Calculated properties

crystal; symmetry; functional; VBM spin splitting (r2SCAN) [meV]; coefficient of the k-linear term in the valence-band-edge spin splitting calculated with r2SCAN [eV Å]; Rashba character of the spin texture around the valence band maximum in r²SCAN [%]; r²SCAN spin-splitting energy ΔE at the CBM [meV]; linear-in-k spin-splitting parameter of the conduction band edge from r²SCAN [eV Å]
W2O5I2; C2/c, #15; r2SCAN with spin-orbit coupling; 0.000; 0.00; 0.00; 0.000; 0.00
Bi2Au3Cs3; R-3m, #166; r2SCAN with spin-orbit coupling; 0.000; 0.00; 0.00; 0.000; 0.00